First-principles data

compound; symmetry; method; energy below which phonons contribute half of the electrical resistivity at 77 K [meV]
orthorhombic NbNiB; Cmcm; DFT (r2SCAN); 17